compound & space group & method & remark & energy of mixing from AlN and InN in the Fm-3m structure [meV/atom] \\
\hline
ordered Al$_{0.5}$In$_{0.5}$N & P4/mmm, no. 123 & DFT-PBEsol & doubtful: the cell and its end members may not have kept one structure & 285.7 \\
ordered Al$_{0.75}$In$_{0.25}$N & Pm$\bar{3}$m, no. 221 & DFT-PBEsol & - & 255.5 \\